crystal  case  theory  remark  result
unsupported ultrathin film of rutile-phase GeO2 (P42/mnm) consisting of 6 cation planes parallel to (101)  2×1 supercell of 46 Å², on each face 1 O sites each replaced by 2 Cl  r²SCAN+rVV10  not checked against measurements  average cation Bader charge in cation layer 1 (counted from the surface with the higher vacuum level) 2.42 e; average cation Bader charge in cation layer 2 (counted from the surface with the higher vacuum level) 2.58 e; average cation Bader charge in cation layer 3 (counted from the surface with the higher vacuum level) 2.59 e; average cation Bader charge in cation layer 4 (counted from the surface with the higher vacuum level) 2.59 e; average cation Bader charge in cation layer 5 (counted from the surface with the higher vacuum level) 2.58 e; average cation Bader charge in cation layer 6 (counted from the surface with the higher vacuum level) 2.42 e
a free-standing (101) film of 4 cation layers cut from anatase (I41/amd) TiO2  2×1 cell, with 1 × (O replaced by 2 Cl) on each face per 39 Å² cell  r²SCAN+rVV10  not checked against measurements  average Bader charge per cation in cation layer 1 from each surface, both sides averaged 2.29 e; average Bader charge per cation in cation layer 2 from each surface, both sides averaged 2.35 e
5-cation-layer unsupported (011) slab of polar Pmn2_1 HfO2  indexed on a 3.4 × 5.1 × 3.8 Å cell, with 2 × (O replaced by 2 F) on each face per 43 Å² cell, faces named by its polarization as cut  r²SCAN+rVV10  not checked against measurements; the film left that phase as it relaxed, and what it became depends on the search  average net cation charge from Bader analysis in cation layer 1, counted from the face with positive bound charge 2.69 e; average net cation charge from Bader analysis in cation layer 2, counted from the face with positive bound charge 2.66 e; average net cation charge from Bader analysis in cation layer 3, counted from the face with positive bound charge 2.66 e; average net cation charge from Bader analysis in cation layer 4, counted from the face with positive bound charge 2.66 e; average net cation charge from Bader analysis in cation layer 5, counted from the face with positive bound charge 2.69 e
freestanding GaN thin film with (0001) orientation and 6 cation layers derived from the wurtzite structure (P63mc)  2×2 surface unit cell (35 Å²) with 2 each of OH⁻ and H⁺ adsorbed on the positive and negative sides, respectively  r²SCAN+rVV10  not checked against measurements  average net cation charge from Bader analysis in cation layer 1, counted from the face with positive bound charge 1.65 e; average net cation charge from Bader analysis in cation layer 2, counted from the face with positive bound charge 1.63 e; average net cation charge from Bader analysis in cation layer 3, counted from the face with positive bound charge 1.63 e; average net cation charge from Bader analysis in cation layer 4, counted from the face with positive bound charge 1.63 e; average net cation charge from Bader analysis in cation layer 5, counted from the face with positive bound charge 1.63 e; average net cation charge from Bader analysis in cation layer 6, counted from the face with positive bound charge 1.64 e
freestanding ZnO thin film with (0001) orientation and 6 cation layers derived from the wurtzite structure (P63mc)  clean slab  r²SCAN+rVV10  not checked against measurements; the relaxation didn't fully converge; it may have no barrier to the lower form; only metastable  average net cation charge from Bader analysis in cation layer 1, counted from the face with positive bound charge 1.16 e; average net cation charge from Bader analysis in cation layer 2, counted from the face with positive bound charge 1.25 e; average net cation charge from Bader analysis in cation layer 3, counted from the face with positive bound charge 1.27 e; average net cation charge from Bader analysis in cation layer 4, counted from the face with positive bound charge 1.27 e; average net cation charge from Bader analysis in cation layer 5, counted from the face with positive bound charge 1.28 e; average net cation charge from Bader analysis in cation layer 6, counted from the face with positive bound charge 1.33 e
a free-standing (010) film of 5 cation layers cut from monoclinic (P21/c) ZrO2  bare  r²SCAN+rVV10  not checked against measurements  average Bader charge per cation in cation layer 1 from each surface, both sides averaged 2.62 e; average Bader charge per cation in cation layer 2 from each surface, both sides averaged 2.66 e; average Bader charge per cation in cation layer 3 from each surface, both sides averaged 2.67 e